When RuPtGa₂ [P4/mmm, no. 123] is calculated with r2SCAN, the mean Bader basin volume (Ru) is 16.1 Å³, the mean Bader basin volume (Pt) is 18.7 Å³ and the mean Bader basin volume (Ga) is 10.6 Å³.
When C₁₆H₁₈O₂ [C2/c, no. 15] is calculated with r²SCAN+rVV10, the mean Bader basin volume (C) is 10.2 Å³, the mean Bader basin volume (H) is 6.7 Å³ and the mean Bader basin volume (O) is 13.6 Å³.
We ran r2SCAN on Y₃Pd₂Si₃ [Cmcm, no. 63] and found that its mean Bader basin volume (Y) is 15.5 Å³, its mean Bader basin volume (Pd) is 22.4 Å³ and its mean Bader basin volume (Si) is 21.9 Å³.
When C16H10Cl2N2O4 [P21/c] is calculated with r²SCAN+rVV10, the mean Bader basin volume (C) is 9.4 Å³, the mean Bader basin volume (H) is 4.6 Å³, the mean Bader basin volume (O) is 17.1 Å³, the mean Bader basin volume (N) is 13.5 Å³ and the mean Bader basin volume (Cl) is 27.5 Å³.
When C₉H₈Cl₂O [P2₁/c, no. 14] is calculated with r²SCAN+rVV10, the mean Bader basin volume (C) is 9.8 Å³, the mean Bader basin volume (H) is 6.2 Å³, the mean Bader basin volume (O) is 16.8 Å³ and the mean Bader basin volume (Cl) is 31.1 Å³.
When Sr₂Ga₂Al [C2/m, no. 12] is calculated with r2SCAN, the mean Bader basin volume (Sr) is 22.1 Å³, the mean Bader basin volume (Ga) is 37.6 Å³ and the mean Bader basin volume (Al) is 22.6 Å³.
When ZrCoRhSi₂ [I-4m2, no. 119] is calculated with r2SCAN, the mean Bader basin volume (Zr) is 13.9 Å³, the mean Bader basin volume (Co) is 12.6 Å³, the mean Bader basin volume (Rh) is 18.4 Å³ and the mean Bader basin volume (Si) is 13.4 Å³.
We ran r²SCAN+U+rVV10 on LiMnCl₄ [P-1, no. 2] and found that its mean Bader basin volume (Li) is 3.5 Å³, its mean Bader basin volume (Mn) is 9.7 Å³ and its mean Bader basin volume (Cl) is 28.6 Å³.
We ran r2SCAN on Zr₂CuAl₃ [R-3m, no. 166] and found that its mean Bader basin volume (Zr) is 16.9 Å³, its mean Bader basin volume (Cu) is 20.0 Å³ and its mean Bader basin volume (Al) is 15.9 Å³.
We ran r2SCAN on In₃Ga₈Sn [P3m1, no. 156] and found that its mean Bader basin volume (In) is 23.9 Å³, its mean Bader basin volume (Ga) is 19.3 Å³ and its mean Bader basin volume (Sn) is 26.0 Å³.
When Ag4Au3Sn2 [C2/m] is calculated with r2SCAN, the mean Bader basin volume (Ag) is 17.1 Å³, the mean Bader basin volume (Au) is 20.8 Å³ and the mean Bader basin volume (Sn) is 18.8 Å³.
When Y₃Pd₈Au [R3m, no. 160] is calculated with r2SCAN, the mean Bader basin volume (Y) is 15.1 Å³, the mean Bader basin volume (Pd) is 18.7 Å³ and the mean Bader basin volume (Au) is 22.9 Å³.
When La₃YO₆ [R-3, no. 148] is calculated with r2SCAN, the mean Bader basin volume (La) is 20.0 Å³, the mean Bader basin volume (Y) is 12.7 Å³ and the mean Bader basin volume (O) is 17.1 Å³.
When BaCeN₂ [P6₃/mmc, no. 194] is calculated with r2SCAN, the mean Bader basin volume (Ba) is 24.2 Å³, the mean Bader basin volume (Ce) is 17.2 Å³ and the mean Bader basin volume (N) is 16.2 Å³.
We ran r2SCAN on La₂MgCoSn [P4/mmm, no. 123] and found that its mean Bader basin volume (La) is 24.8 Å³, its mean Bader basin volume (Mg) is 9.3 Å³, its mean Bader basin volume (Co) is 27.1 Å³ and its mean Bader basin volume (Sn) is 47.3 Å³.
When SrRu2Ge2B [P4/mmm] is calculated with r2SCAN, the mean Bader basin volume (Sr) is 17.2 Å³, the mean Bader basin volume (Ru) is 17.1 Å³, the mean Bader basin volume (Ge) is 19.3 Å³ and the mean Bader basin volume (B) is 9.1 Å³.
We ran r2SCAN on AuAsP₂O₈ [C2/m, no. 12] and found that its mean Bader basin volume (Au) is 31.0 Å³, its mean Bader basin volume (As) is 5.4 Å³, its mean Bader basin volume (P) is 2.8 Å³ and its mean Bader basin volume (O) is 14.4 Å³.
When SrNi₂Zn [R3m, no. 160] is calculated with r2SCAN, the mean Bader basin volume (Sr) is 21.0 Å³, the mean Bader basin volume (Ni) is 19.1 Å³ and the mean Bader basin volume (Zn) is 18.0 Å³.
When Sr₂CaIr [Pnma, no. 62] is calculated with r2SCAN, the mean Bader basin volume (Sr) is 25.7 Å³, the mean Bader basin volume (Ca) is 25.7 Å³ and the mean Bader basin volume (Ir) is 57.4 Å³.
When NaLiZnP₂O₇ [C222₁, no. 20] is calculated with r2SCAN, the mean Bader basin volume (Na) is 9.5 Å³, the mean Bader basin volume (Li) is 3.0 Å³, the mean Bader basin volume (Zn) is 10.5 Å³, the mean Bader basin volume (P) is 2.9 Å³ and the mean Bader basin volume (O) is 16.8 Å³.
When InSnS₂Br [P2₁/m, no. 11] is calculated with r²SCAN+rVV10, the mean Bader basin volume (In) is 17.1 Å³, the mean Bader basin volume (Sn) is 28.1 Å³, the mean Bader basin volume (S) is 27.7 Å³ and the mean Bader basin volume (Br) is 37.9 Å³.
We ran r2SCAN on Ba2SrGa2Sn2 [Immm] and found that its mean Bader basin volume (Ba) is 32.5 Å³, its mean Bader basin volume (Sr) is 22.6 Å³, its mean Bader basin volume (Ga) is 28.9 Å³ and its mean Bader basin volume (Sn) is 45.5 Å³.
We ran r2SCAN on Y₃Ga₂Ge₃ [I4cm, no. 108] and found that its mean Bader basin volume (Y) is 16.1 Å³, its mean Bader basin volume (Ga) is 21.1 Å³ and its mean Bader basin volume (Ge) is 26.2 Å³.
We ran r2SCAN on Hf₂Ru₅GaSi₂ [P4/mbm, no. 127] and found that its mean Bader basin volume (Hf) is 13.0 Å³, its mean Bader basin volume (Ru) is 18.2 Å³, its mean Bader basin volume (Ga) is 12.5 Å³ and its mean Bader basin volume (Si) is 9.3 Å³.